crystal  system  theory  remark  ideal coercive field from the steepest point of the switching energy profile, forward [MV/cm]  backward-switching intrinsic E_c, from the steepest gradient of the energy–polarization path [MV/cm]
polar Pca2₁ HfO₂ containing Y on 6.25% of cation sites together with compensating O-site vacancies on 1.56% of O sites  (001)-oriented film at 0% epitaxial strain, biaxial, one Hf₃₀Y₂O₆₃ special quasirandom structure, uniform switching through the t-phase  DFT-PBEsol  the same calculation in r2SCAN+rVV10 missed its lab check; the tetragonal structure is no minimum here, so the path may pass by others; real films switch at far lower fields  14.1  12.3
wurtzite Al₀.₇₅Sc₀.₂₅N in which Be replaces 8.33% of the cations and O replaces 8.33% of the anions  zero stress, single Al₃₂Sc₁₂Be₄N₄₄O₄ SQS, homogeneous polarization switching via the nonpolar h-BN-like phase  DFT-r2SCAN  the same calculation in r2SCAN+rVV10 missed its lab check; real films switch at far lower fields  17.6  16.7
polar Pca2₁ HfO₂ containing La on 6.25% of cation sites together with compensating O-site vacancies on 1.56% of O sites  Hf₃₀La₂O₆₃ SQS (one configuration), (001) film strained biaxially by -3%, collective polarization reversal, anions crossing the cation planes, Pbcm-mediated  DFT (LDA)  the same calculation in r2SCAN+rVV10 missed its lab check; real films switch at far lower fields  21.8  19.8
polar orthorhombic (Pca21) HfO₂ with Y on 6.25% of the cation sites and Ta on 6.25% of the cation sites  (001)-oriented film at 0% epitaxial strain, biaxial, one Hf₂₈Y₂Ta₂O₆₄ special quasirandom structure, uniform switching through the t-phase  DFT-PBEsol  the same calculation in r2SCAN+rVV10 missed its lab check; real films switch at far lower fields  15.4  15.9
polar orthorhombic (Pca21) HfO2 with Ca on 6.25% of the cation sites and Ta on 12.5% of the cation sites  stress-free, one quasi-random Hf26Ta4Ca2O64 cell, uniform polarization reversal with oxygen crossing the cation planes, through Pbcm  r2SCAN+rVV10  this method missed its lab check; real films switch at far lower fields  18.5  21.1
Pca2₁ ZrO₂:N (3.12% anion-site substitution, 1.56% of O sites vacant for charge compensation)  (001) film, -2% biaxial, Zr₃₂O₆₁N₂ cell, uniform switching via Pbcm (O across cation planes)  r2SCAN+rVV10  this method missed its lab check; real films switch at far lower fields  17.3  15.9
Mg/Si co-substituted wurtzite AlN with cation-site fractions of 8.33% Mg and 8.33% Si  (0001) film, +1% biaxial strain, Al₄₀Mg₄Si₄N₄₈ SQS cell, homogeneous polarization switching via the h-BN-like structure  DFT-r2SCAN  the same calculation in r2SCAN+rVV10 missed its lab check; real films switch at far lower fields  34.8  35.0
polar orthorhombic (Pca21) HfO₂ with Al on 3.12% of the cation sites and V on 3.12% of the cation sites  stress-free, one SQS (Hf₃₀AlVO₆₄), homogeneous switching, polar layers become spacers and spacers become polar  DFT-r2SCAN  the same calculation in r2SCAN+rVV10 missed its lab check; real films switch at far lower fields  12.2  13.4
polar orthorhombic (Pca21) Hf0.5Zr0.5O2 with Lu on 6.25% of the cation sites and compensating vacancies on 1.56% of the O sites  (001) film at -2% biaxial strain, one quasi-random Hf15Zr15Lu2O63 cell, uniform polarization reversal with the polar and spacer layers swapping roles  DFT-PBEsol  the same calculation in r2SCAN+rVV10 missed its lab check; real films switch at far lower fields  10.4  8.9
polar orthorhombic (Pca21) Hf0.5Zr0.5O2 with La on 6.25% of the cation sites and Ta on 6.25% of the cation sites  (001) film at +2% biaxial strain, one quasi-random Hf14Zr14La2Ta2O64 cell, uniform polarization reversal with the polar and spacer layers swapping roles  DFT-r2SCAN  the same calculation in r2SCAN+rVV10 missed its lab check; real films switch at far lower fields  19.4  19.8
polar orthorhombic (Pca21) Hf₀.₅Zr₀.₅O₂ with Zn on 3.12% of the cation sites and W on 3.12% of the cation sites  zero stress, one Hf₁₅Zr₁₅ZnWO₆₄ SQS supercell, coherent switching, oxygen moving across the cation planes, Pbcm pathway  DFT-PBEsol  the same calculation in r2SCAN+rVV10 missed its lab check; real films switch at far lower fields  16.2  16.0
Pca2₁ HfO₂:N (3.12% anion-site substitution, 1.56% of O sites vacant for charge compensation)  biaxially strained (0%) (111) film, Hf₃₂O₆₁N₂ cell, single-domain polarization reversal passing through the tetragonal phase  DFT (LDA)  the same calculation in r2SCAN+rVV10 missed its lab check; real films switch at far lower fields  16.4  13.2
wurtzite ZnO doped with 8.33% Ca on the cation sites  (0001) film, -2% biaxial strain, Zn₄₄Ca₄O₄₈ SQS cell, homogeneous polarization switching via the h-BN-like structure  DFT (LDA)  the same calculation in r2SCAN+rVV10 missed its lab check; real films switch at far lower fields  39.3  39.6
polar Pca2₁ HfO₂ containing Gd on 6.25% of cation sites together with compensating O-site vacancies on 1.56% of O sites  Hf₃₀Gd₂O₆₃ SQS (one configuration), (001) film strained biaxially by 0%, collective polarization reversal, anions crossing the cation planes, Pbcm-mediated  r2SCAN+rVV10  this method missed its lab check; real films switch at far lower fields  18.5  18.1
polar orthorhombic (Pca21) HfO₂ with Mg on 3.12% of the cation sites and Ta on 6.25% of the cation sites  stress-free, single Hf₂₉Ta₂MgO₆₄ special quasirandom structure, collective polarization reversal through the nonpolar tetragonal intermediate  DFT (LDA)  the same calculation in r2SCAN+rVV10 missed its lab check; real films switch at far lower fields  17.1  18.2
polar Pca2₁ Hf₀.₅Zr₀.₅O₂ containing Eu on 6.25% of cation sites together with compensating O-site vacancies on 1.56% of O sites  stress-free, single Hf₁₅Zr₁₅Eu₂O₆₃ special quasirandom structure, collective polarization reversal through the nonpolar tetragonal intermediate  r2SCAN+rVV10  this method missed its lab check; the tetragonal structure is distorted; real films switch at far lower fields  11.5  7.8